| Crystal | Symmetry | Method | Calculated E_g [eV] |
|---|---|---|---|
| Ca4La2As3O2 | I4/mmm | GGA-PBEsol | 0.00 |